First-principles data

At the DFT-r2SCAN level, NbMnNi2 [I4/mmm, #139] (ferromagnetic alignment) (remark: doubtful) shows an atomic volume of 13 Å³/atom.

At the DFT-r2SCAN level, Rb2MgCaF6 [Fm-3m] shows a Poisson's ratio (Hill) of 0.258, a longitudinal wave speed c_L in a polycrystal of 5.573 km/s, a shear sound speed (polycrystalline) of 3.185 km/s and a Debye characteristic temperature from elastic data of 425.0 K.

At the rVV10 level, C13H6S12 [P-1] shows an effective mass of electrons of 2.15 m_e.

At the MGGAC level, VFeNi4 [Cmmm, #65] (remark: doubtful) shows a calculated band gap E_g of 0.0 eV.

At the PET-OMAD-S+D3(BJ) (machine-learned potential) level, SrAl2P2 [P6_3/mmc, #194] shows a heat of formation of -0.7 eV/atom.

At the rMS-RPBEl level, Fe6GaTl [P4/mmm, #123] (ε_biax = +1.5% in the (001) plane) shows a magnetization M of 1.8 μ_B/atom.

According to vdW-DF-C09, Ti3NbCu2 [P4/mmm, #123] (ε_biax = +2.4% in the (100) plane) has an electronic DOS in a window of about ±0.2 eV centered on the Fermi energy of 1.412 states/eV per atom.

According to DFT-r2SCAN, SrVAlS4 [P4/nbm] has a magnetization M of 0.3 μ_B/atom.

At the GFN1-xTB (tight binding) level, hcp Ru (ε_biax = +1.6% in the (0001) plane) shows a lowest ω_opt(Γ) (< 0 if imaginary) of 153.9 1/cm.

As measured, SiC (8H, P63mc) has a band gap of 2.86 eV (indirect, exciton gap). According to revTPSS, SiC [P3m1] has a calculated band gap E_g of 1.6 eV.

At the AM05 level, Be4FePb [F-43m, #216] shows an atomic volume of 11 Å³/atom.

At the DFT-HSE06 level, Ba2CdAs2 [Ibam, #72] (constrained to the Ba2MgAs2 lattice) shows a mean nearest-neighbour (NN) spacing of 2.977 Å and an avg. NN distance at the Cd site (4 neighbors) of 2.746 Å.